1. Mo(110) without adsorbates, one impact of a neutral 50 eV Ar atom, impact at 75° to the surface normal on a slab at 0 K, incoming line at perpendicular distances of 1.79 and 1.24 Å from two uppermost Mo atoms: r2SCAN molecular dynamics (remark: the error in the total energy is over a tenth of the energy lost; one trajectory, not a mean) Ar kinetic energy after reflection 48.77 eV, percentage of initial kinetic energy retained by the reflected argon 97.5 %
2. zinc-blende CdTe in F-43m, Zr on Cd's site, charge +2, atom: Cd with 4 Te at 2.81 to 2.98 Å, 4.7 Å from the defect: HSE06 ΔSCF on r2SCAN geometries (remark: such values missed their lab check, which had only other elements) Cd 3d BE shift vs. pristine crystal 0.59 eV
3. TaC(100)-supported Sn_6 cluster (bare support), lowest total energy among the structures sampled, no cluster-surface reaction: RPBE (remark: the same calculation in r2SCAN+rVV10 missed its lab check; a larger cell may hold a lower, longer shape) per-atom dissociation energy of the supported cluster into isolated adatoms 0.03 eV, adatom detachment energy (one atom, final state an isolated adatom) -0.01 eV, average binding energy per atom of the supported cluster, free-atom reference (positive = bound) 2.89 eV, dissociation energy into adsorbed 4-atom and 2-atom clusters -0.12 eV, dissociation energy into adsorbed 3-atom and 3-atom clusters -0.15 eV
4. an SnS-type monolayer of PbGeTe2 (Ge and Te above, Pb and Te below), uniform polarization reversal at fixed lattice: PBEsol (remark: not checked against measurements) E_barrier (polarization switching) 29.79 meV per 4-atom cell
5. hydroxylated monoclinic HfO2(-111), with 2.3 terminal OH and 2.3 bridging OH per nm², band of the O-H stretch of OH bonded to Hf (one mode per cell) at the reacting site before the step O-H* + MoF6 → O-MoF5* + HF, 1.3 nm² cell: PBEsol (remark: such values missed their lab check in r2SCAN+rVV10; other bonds also changed, which the equation doesn't show) harmonic frequency 3704 cm-1
6. CO adsorbed on Si-terminated NbSi2(10-12) precovered with 11.7 O per nm², simulation cell of 1.53 nm² in the surface plane: RPBE//rev-vdW-DF2 (remark: the same calculation in rev-vdW-DF2 missed its lab check on clean surfaces; the surface itself rearranges; the layer rearranges into a higher form than its reference, and a lower one may exist; the layer has a lower arrangement that the search missed; may include a further rebuilding of the surface) energy of adsorption (negative = exothermic) -0.93 eV, ΔE_ads relative to the clean surface (positive = weaker adsorption) 0.09 eV
7. Au at an Ni site in a-Ni60Nb40, sample mean, one value per site: RPBE on r2SCAN geometries (remark: the same calculation in r2SCAN missed its lab check; a learned potential made the glass; only 2 sites gave a value; sites were chosen for an easy hop of the host's atom) ΔQ relative to Ni self-diffusion (ΔEm − Eb, vacancy mechanism, Eb > 0 for attraction) -0.39 eV
8. indium zinc oxide (amorphous, 1 In per 2 Zn), O atom (bonded to 3 In; 2.98 Å from the defect) at an O vacancy holding two H (charge +2; as one H on metal and a hydroxyl; the missing O was bonded to 2 In and 2 Zn; nearest metals Zn at 1.9 Å, In at 2.4 Å, Zn at 2.7 Å, In at 2.7 Å and Zn at 3.1 Å): r²SCAN (remark: such values missed their lab check; a learned potential made the glass) ¹⁷O QCC (C_Q) 4.67 MHz, η (EFG) 0.41